uncharged 180° DW, SnS-type monolayer SnGeSe2, top Ge+Se, bottom Sn+Se, wall begun between two rows, 2 walls / 10 cells by DFT-LDA (remark: not checked against measurements; the wall may be at a saddle, and functionals differ widely) => domain wall formation energy (< 0 when stripe domains are lower in energy) 28.51 meV/Å, domain-wall width from the steepest row-to-row gradient 7.0 Å, maximum polar displacement within a domain as a fraction of the single-domain value 0.98
an uncharged 180° domain wall in an SnS-type monolayer of PbGeTe2 (Ge and Te above, Pb and Te below), started on a row with an upper metal, two walls per 6 cells by r2SCAN+rVV10 (remark: not checked against measurements; the wall may be at a saddle, and functionals differ widely) => domain wall formation energy (< 0 when stripe domains are lower in energy) 53.20 meV/Å, maximum polar displacement within a domain as a fraction of the single-domain value 1.15
SnS-type GeSe monolayer, uncharged 180° domain wall, at +4% strain along the armchair axis with the other axis held, started on a row with an upper metal, two walls per 10 cells by DFT (PBEsol) (remark: not checked against measurements; the wall may be at a saddle, and functionals differ widely) => domain wall formation energy (< 0 when stripe domains are lower in energy) 62.29 meV/Å, domain-wall width from the steepest row-to-row gradient 7.1 Å, maximum polar displacement within a domain as a fraction of the single-domain value 0.98
uncharged 180° domain wall in a CuInP2S6-type monolayer of CuScP2Se6, started between two rows of mobile ions, two walls per 4 cells by DFT (PBEsol) (remark: not checked against measurements; the wall may be at a saddle, and functionals differ widely) => domain wall formation energy (< 0 when stripe domains are lower in energy) -10.09 meV/Å, domain-wall width from the steepest row-to-row gradient 5.3 Å, maximum polar displacement within a domain as a fraction of the single-domain value 1.07
uncharged 180° domain wall in an SnS-type monolayer of Sn2STe (Sn and S above, Sn and Te below), started on a row with a lower metal, two walls per 6 cells by DFT-LDA (remark: not checked against measurements; the wall may be at a saddle, and functionals differ widely) => domain wall formation energy (< 0 when stripe domains are lower in energy) 25.70 meV/Å, maximum polar displacement within a domain as a fraction of the single-domain value 0.96
uncharged 180° DW, SnS-type monolayer SnGeTe2, top Ge+Te, bottom Sn+Te, started on a row with a lower metal, two walls per 6 cells by DFT-LDA (remark: not checked against measurements; the wall may be at a saddle, and functionals differ widely) => domain wall formation energy (< 0 when stripe domains are lower in energy) 14.97 meV/Å, maximum polar displacement within a domain as a fraction of the single-domain value 0.54
uncharged 180° domain wall in an SnS-type monolayer of Ge2SSe (Ge and S above, Ge and Se below), started on a row with a lower metal, two walls per 6 cells by r2SCAN+rVV10 (remark: not checked against measurements; the wall may be at a saddle, and functionals differ widely) => domain wall formation energy (< 0 when stripe domains are lower in energy) 193.74 meV/Å, maximum polar displacement within a domain as a fraction of the single-domain value 1.04